Calculated properties

According to LAK on r²SCAN geometries, an In atom (with a share of the trapped electrons; neighbours O at 2.16, 2.18 and 2.19 Å; nearest metal Ga at 3.07 Å; 2.86 Å from the defect) at interstitial H (charge -1; as a hydroxyl; nearest metals Zn at 2.4 Å, In at 2.7 Å, Zn at 2.8 Å, In at 2.9 Å and In at 2.9 Å) in a-InGaZnO₄ at a low density of 5.24 g/cm³ (remark: such values missed their lab check, which had only other elements; a learned potential made the glass; it may ionize in a larger cell; metals trap two of the electrons, and in HSE06 such forms are almost never as stable as charge +1) has a C_Q (e²qQ/h) of ¹¹⁵In of -103 MHz and an electric field gradient asymmetry parameter of 0.47. According to r²SCAN, an In atom (bonded to 6 O at 2.09 to 2.25 Å) (the higher in coupling of 2 such) in amorphous In-Ga-Zn oxide (In:Ga:Zn = 4:2:3) (defect-free, quenched sample 2) (remark: such values missed their lab check, which had only other elements; a learned potential made the glass; the sign means little, as η is near 1) has a C_Q (e²qQ/h) of ¹¹⁵In of 199 MHz and an electric field gradient asymmetry parameter of 0.95. At the r²SCAN with semicore states level, an In atom (bonded to 6 O at 2.09 to 2.44 Å) in amorphous In₂O₃ (melt-quench model no. 4, without defects) (remark: such values missed their lab check, which had only other elements; a learned potential made the glass) shows a C_Q (e²qQ/h) of ¹¹⁵In of 236 MHz. According to HSE06 on r²SCAN geometries, an In atom (bonded to 5 O; 2.71 Å from the defect) at interstitial H (charge -1; as H on metal; nearest metals In at 1.9 Å, In at 2.3 Å, In at 2.7 Å, In at 3.2 Å and Ga at 3.4 Å) in amorphous In-Ga oxide (In:Ga = 1:1) (remark: such values missed their lab check, which had only other elements; a learned potential made the glass; usually not the lowest form at this charge) has a C_Q (e²qQ/h) of ¹¹⁵In of 247 MHz. At the LAK on r²SCAN geometries level, an In atom (bonded to 5 O and 1 H; to 6 O without the defect; 2.02 Å from the defect) at an O vacancy holding one H (charge -1; as H on metal; the missing O was bonded to 2 In and 2 Zn; nearest metals In at 1.7 Å, Zn at 1.9 Å, Zn at 2.0 Å, Zn at 2.6 Å and Zn at 3.3 Å) in amorphous In-Ga-Zn oxide (In:Ga:Zn = 1:1:2) (remark: such values missed their lab check, which had only other elements; a learned potential made the glass; it may ionize in a larger cell; metals trap two of the electrons, and in HSE06 such forms are almost never as stable as charge +1; includes a lasting rearrangement of the glass) shows a C_Q (e²qQ/h) of ¹¹⁵In of 198 MHz.